Computed values

According to GGA-PBEsol, spinel ZnIn₂O₄ (Fd3̄m, no. 227) has a surface energy weighted by Wulff facet area fractions of 1.14 J/m², a Wulff shape flatness of 1, a crystal elongation from the Wulff construction of 1, a sphericity of the Wulff shape of 0.945 and a formation energy of a 5 nm nanoparticle of -1.451 eV/atom.

At the r2SCAN (on a learned potential's structures, which DFT didn't relax again where its forces were small, with any size correction from that potential's own relaxations) level, La₃AlO₆ (Cmc2₁, no. 36) shows a 3D O vacancy migration barrier of 1.72 eV.

According to r²SCAN, MnRuAs₂ (Pmn2₁, no. 31) has a bulk modulus B0 of 119 GPa.

At the r²SCAN level, BaBiO(BO₃) (Pnma, no. 62) shows a modulus of rigidity of 31 GPa and an elastic modulus of 77 GPa.

According to r2SCAN+rVV10, the (010) surface of BaZnP2O7 (P-1) has an ionization energy of 6.8 eV.

According to r2SCAN+rVV10, Cd₃Ga₂Te₆ (C2, no. 5) has a heat of formation of -0.5 eV/atom.

At the r2SCAN+rVV10 level, KLaGeSe4 (P21) shows a magnetic moment of 0.0 μ_B/atom.

At the r2SCAN+U level, inverse spinel MgFe₂O₄ (Imma, no. 74) shows a largest atomic magnetic moment of 3.94 μB, a saturation magnetic polarisation Js of 0.00 T and a ferromagnetic stabilization energy relative to the lowest competing magnetic order of -211 meV per magnetic atom. Experiment gives MgFe2O4 (spinel, Fd-3m) an ordered moment of 2.48 μB (for Fe, Fe3+ on octahedral B site, 14 mol% Mg on A sites, neutron diffraction) and a saturation magnetisation of 0.138 T (298 K, depends on heat treatment).

According to r²SCAN, the Cd₁₅Be₈RuO₂₄ (111̄) surface (P1, no. 1) (remark: may be polar) has a surface energy of 0.9 J/m².

According to r2SCAN+rVV10, CaMgPd (Pnma) has a magnetic moment of 0.0 μ_B/atom.

At the r²SCAN level, the ScCu₂Al (111) surface (Fm3̄m, no. 225) shows a surface energy of 1.7 J/m².

At the r²SCAN level, V_N⁰ in SrWN₃ (P1, no. 1) (N-rich limit) shows a formation energy E_f of -0.1 eV.